1. OH-terminated m-HfO2(-111) (terminal OH: 2.3 nm⁻², bridging OH: 2.3 nm⁻²), C atom (bonded to H, N and C) of intact adsorbed pyrrole, θ = 0.76 nm⁻²: HSE06 ΔSCF on r²SCAN+rVV10 geometries (remark: its lab check passed, but had no case like this) core-level C 1s binding energy (from the vacuum level of the adsorbate-free surface, calibrated to one measured line) 290.39 eV
2. hydroxylated α-cristobalite SiO2(101) (single silanols, 4.9 OH/nm²), C atom (in C12H34HfN4; bonded to 3 H and N; C-N 1.45 Å) of reacted Hf(NEtMe)4 (turned into C12H34HfN4 (with H2 from the slab, on O)), θ = 0.61 nm⁻²: PBEsol ΔSCF on r²SCAN+rVV10 geometries (remark: its lab check passed, but had no case like this; other products may be lower) core-level C 1s binding energy (from the vacuum level of the adsorbate-free surface, calibrated to one measured line) 292.03 eV
3. hydroxylated α-Al2O3 (0001) facet with bridge-bonded OH at a surface concentration of 15.3/nm², C atom (bonded to 3 H and C; one of 4 alike) of intact adsorbed Hf(OEt)4, θ = 0.73 nm⁻²: r²SCAN ΔSCF on r²SCAN+rVV10 geometries (remark: its lab check passed, but had no case like this) core-level C 1s binding energy (from the vacuum level of the adsorbate-free surface, calibrated to one measured line) 289.54 eV
4. chlorine-passivated Si(100)-2×1 surface with a single Cl on every dimer atom, C atom (in C4H10Al; bonded to 3 H and C; one of 2 alike) of reacted AlEt3 (split into C4H10AlCl (with Cl from the slab, with no bond to the surface) and C2H5 (on Si)), θ = 0.85 nm⁻²: PBEsol ΔSCF on r²SCAN+rVV10 geometries (remark: its lab check passed, but had no case like this; other products may be lower) core-level C 1s binding energy (from the vacuum level of the adsorbate-free surface, calibrated to one measured line) 289.43 eV